Crystal & Symmetry & Method & Result \\
\hline
C12H14BrNO2 & P21, no. 4 & DFT-HSE06 & calculated least direct gap 3.97 eV; calculated band gap with spin-orbit coupling 3.97 eV \\
Ba5ZnGa2 & I4/mcm, no. 140 & DFT-r2SCAN & log moment slope with log volume 0.33; hydrostatic bulk modulus 17.9 GPa \\
YNi4Zn & F-43m, no. 216 & DFT-r2SCAN & nearest neighbours (Ni–Ni) 2.39 Å; nearest neighbours (Ni–Zn) 2.84 Å; nearest neighbours (Y–Ni) 2.84 Å \\
Cs3Ge2Br3Cl4 & Imm2, no. 44 & r2SCAN+rVV10 & energy above hull 18 meV/atom; cohesive energy 3.24 eV/atom; density 3.75 g/cm³ \\